First-principles data

At the N12 level, the V(Te)× defect (site 1 of 6) in triclinic scandium(III) telluride (P1̄) (40-atom cell) (remark: doubtful: the moment doesn't fit the electron count, so bands are partly filled on this k-mesh) shows a cell spin magnetic moment of 0.573 Bohr magnetons and a highest spin moment of any atom of 0.093 Bohr magnetons.
At the LDA+U level, the Zn(V) defect in orthorhombic VMgO₃ (Cmcm) (25% Zn) shows a cell spin magnetic moment of 1 Bohr magnetons and a highest spin moment of any atom of 0.997 Bohr magnetons.
At the PBEsol level, the V(Cu)× defect in hexagonal CuNi₄La (P6̄m2) (36-atom cell) (remark: doubtful: two programs disagree under PBEsol) shows a cell spin magnetic moment of 3.416 Bohr magnetons.
At the HISS level, the Cd(Cr) defect in rhombohedral TaCr₃Cu₂S₈ (R3̄m) (1 in 6) (remark: not the ground state) shows a cell spin magnetic moment of 14.11 Bohr magnetons and a highest spin moment of any atom of 3.025 Bohr magnetons.
According to PBEsol, the Ru(Nb) defect in orthorhombic potassium niobate (1 in 8) has a cell spin magnetic moment of 3 Bohr magnetons and a highest spin moment of any atom of 1.420 Bohr magnetons.
According to LDA, the Cl(Se) defect (site 2 of 2) in tetragonal Pb₈S₃Se₄Te (P4/mmm) (1 in 8) (remark: doubtful) has a cell spin magnetic moment of 0.000 Bohr magnetons and a highest spin moment of any atom of 0.000 Bohr magnetons.
According to BEEF-vdW, the V(Ge)× defect (6-fold site) in monoclinic SnGe₃Si₂N₈ (C2/m) (28-atom cell) (remark: doubtful: the moment doesn't fit the electron count, so bands are partly filled on this k-mesh) has a cell spin magnetic moment of 3.159 Bohr magnetons and a highest spin moment of any atom of 0.381 Bohr magnetons.
According to r²SCAN, the H(O) defect in low cristobalite (silica) (1 in 32) has a cell spin magnetic moment of 1 Bohr magnetons and a highest spin moment of any atom of 0.144 Bohr magnetons.
According to PBEsol, the Tl(Pb) defect in cotunnite (lead chloride) (1 in 8) has a cell spin magnetic moment of 0.999 Bohr magnetons and a highest spin moment of any atom of 0.247 Bohr magnetons.
At the r2SCAN+rVV10 level, the Ta(Mg) defect in cubic magnesium germanide (1 in 32) (remark: doubtful: the moment doesn't fit the electron count, so bands are partly filled on this k-mesh) shows a cell spin magnetic moment of 2.288 Bohr magnetons and a highest spin moment of any atom of 1.020 Bohr magnetons.
According to r2SCAN+rVV10, the Ir(Mo) defect (site 1 of 2) in beta′-molybdenum trioxide (1 in 8) has a cell spin magnetic moment of 3 Bohr magnetons and a highest spin moment of any atom of 1.018 Bohr magnetons.
At the PBEsol level, Ge substituting for O in ceria (CeO2) (Fm-3m) (1 in 32) shows a cell spin magnetic moment of 4 Bohr magnetons and a highest spin moment of any atom of 0.281 Bohr magnetons.
According to AM05, Cu substituting for Si in zinc-blende SiGe (F-43m) (1 in 27) (remark: doubtful) has a cell spin magnetic moment of 0.002 Bohr magnetons and a highest spin moment of any atom of 0.000 Bohr magnetons.
At the PBEsol level, the Rh(Nb) defect in pyrochlore calcium pyroniobate (1 in 8) shows a cell spin magnetic moment of 2 Bohr magnetons and a highest spin moment of any atom of 0.752 Bohr magnetons.
At the rVV10 level, a neutral N vacancy in C3N (Cmmm) (32-atom cell) (remark: doubtful: the cell isn't fully relaxed) shows a cell spin magnetic moment of 2.998 Bohr magnetons and a highest spin moment of any atom of 2.834 Bohr magnetons.
According to LDA, Sb substituting for Si in Sc3MnAl3Si2 (P31m) (1 in 6) (remark: not the ground state; doubtful) has a cell spin magnetic moment of 4.058 Bohr magnetons.
At the r2SCAN+rVV10 level, the Cu(Mg) defect in trigonal MgCaS₂O₈ (P3̄m1) (1 in 6) shows a cell spin magnetic moment of 1 Bohr magnetons and a highest spin moment of any atom of 0.744 Bohr magnetons.
At the r2SCAN+rVV10 level, Ge substituting for Al in WCrFeAl (F-43m) (1 in 8) (remark: doubtful: the run may have ended in a false, metastable or unconverged electronic or spin state) shows a cell spin magnetic moment of 38.74 Bohr magnetons.
At the r²SCAN level, the Al(Co) defect (next to 6 Co, 3 Cu and 3 Ni) in rhombohedral CuNiCo₄ (R3) (1 in 16) (remark: doubtful) shows a cell spin magnetic moment of 29.4 Bohr magnetons.
At the r2SCAN+D3(BJ) level, the V(In)× defect in monoclinic InTeI (C2/m) (36-atom cell) shows a cell spin magnetic moment of 1 Bohr magnetons and a highest spin moment of any atom of 0.387 Bohr magnetons.
According to r2SCAN+rVV10, the Pt(Zn)× defect in tetragonal ZnPt₉Fe₂ (P4/mmm) (48-atom cell) (remark: doubtful) has a cell spin magnetic moment of 38.24 Bohr magnetons.
At the r²SCAN level, the Pb(Al) defect in paraelectric barium aluminate (25% Pb) shows a cell spin magnetic moment of 1 Bohr magnetons and a highest spin moment of any atom of 0.218 Bohr magnetons.
According to r²SCAN, the V(Sr)× defect in orthorhombic CdSr₂O₃ (Immm) (30-atom cell) has a cell spin magnetic moment of 2 Bohr magnetons and a highest spin moment of any atom of 0.274 Bohr magnetons.
According to rev-vdW-DF2, Si substituting for P in SnP2O6F2 (P-3) (1 in 6) has a cell spin magnetic moment of 1 Bohr magnetons and a highest spin moment of any atom of 0.225 Bohr magnetons.